Simulation summary

Compound, Space group, Theory, Result
trigonal ScZr2N3(10-13) surface, No. 164, r2SCAN, work function 2.3 eV
Cs2HfO3, Cmcm, G₀W₀@r2SCAN, "computed excess of the least direct gap over the band gap by G0W0, before the exciton 0.02 eV"